{"formula": "dimer-reconstructed Si(100)-(2×1) surface with each dimer atom capped by one H", "case": "etch step (*Si)2(*SiH)SiH + CF2(g) → (*Si)(*SiH)SiH-CF2-*Si (CF2 inserting into the Si-Si back bond), 1.18 nm² cell", "xc": "RPBE//r2SCAN+rVV10", "remark": "not checked against measurements", "initial-state adsorption energy E_ads (negative values indicate binding) [eV]": 0.19, "ΔE from the separated reactants to the product [eV]": -0.94}
{"formula": "α-cristobalite SiO2(101) terminated by 4.9 non-geminal single silanol groups per nm²", "case": "reaction O-SiMe3* + H2O2 → O-SiMe2(OMe)* + H2O (oxidant's insertion; following O-H* + SiMe3(NMe2) → O-SiMe3* + HNMe2; the grafted Si is bonded to one O of the surface), 1.63 nm² cell", "xc": "rev-vdW-DF2//r2SCAN+rVV10", "remark": "not checked against measurements", "binding energy before reaction (negative if bound) [eV]": -0.70, "overall reaction energy, from separated reactants to separated products [eV]": -3.42, "best-site reaction energy including product desorption, from separated reactants to separated products (best of the sites found) [eV]": -3.67, "reaction energy from separated reactants to adsorbed products, before desorption [eV]": -4.10, "desorption energy E_des (gaseous product) [eV]": 0.68}